Simulation summary

| Crystal | Case | Functional | Remark | Result |
|---|---|---|---|---|
| α-cristobalite SiO$_{2}$(101) with single silanols (one OH per surface Si) at 4.9 per nm² | reaction O-Hf(OMe)3* + H2O + H2O → O-Hf(OH)(OMe)2* + MeOH + H2O (co-reactant's ligand exchange; following O-H* + Hf(OMe)4 → O-Hf(OMe)3* + MeOH; the grafted Hf is bonded to one O and one OH of the surface), slab model with a 1.63 nm² lateral cell | transition-state theory on r2SCAN+rVV10 | this method missed its lab check on barriers; a lower path may exist; the products lie above the transition state | log10 of the rate constant of crossing the barrier in s⁻¹ (from the adsorbed state, 100 °C) 7.5; log10 of the rate constant of crossing the barrier in s⁻¹ (from the adsorbed state, 200 °C) 8.6; log10 of the rate constant of crossing the barrier in s⁻¹ (from the adsorbed state, 300 °C) 9.4; log10 of the rate constant of crossing the barrier in s⁻¹ (from the adsorbed state, 400 °C) 9.9 |
| otherwise clean Si(001)-(2×1) with a Ge top layer | reaction In(CH3)2* → InCH3* + CH3* (decomposition of an adsorbed fragment; the group's CH3 moves to a surface Ge atom that is three or more bonds from its site, and its In atom bonds to a surface Ge atom that is two bonds from its site) at the two atoms of one dimer (Ge-In(CH3)2 and Ge-CH3), slab model with a 2.36 nm² lateral cell | transition-state theory on HSE06-D3(BJ)//r2SCAN+rVV10 | r2SCAN+rVV10 missed its lab check on barriers; a state with two lone dangling bonds may have a lower, spin-polarized form | log10 of the rate constant of crossing the barrier in s⁻¹ (400 °C) 11.3; log10 of the rate constant of crossing the barrier in s⁻¹ (600 °C) 11.6; log10 of the rate constant of crossing the barrier in s⁻¹ (800 °C) 11.8; log10 of the rate constant of crossing the barrier in s⁻¹ (1000 °C) 11.9 |
| clean (111) surface of silicon in its 2×2 adatom reconstruction | reaction SiH4(g) → SiH3* + H* (dissociative adsorption; SiH3 goes to the Si rest atom and H to the Si adatom) at an adatom and the nearest rest atom (bare Si and bare Si), slab model with a 1.54 nm² lateral cell | transition-state theory on HSE06-D3(BJ)//r2SCAN+rVV10 | r2SCAN+rVV10 missed its lab check on barriers | log10 of the rate constant of crossing the barrier in s⁻¹ (from the adsorbed state, 800 °C) 8.0; log10 of the rate constant of crossing the barrier in s⁻¹ (from the adsorbed state, 1000 °C) 8.5 |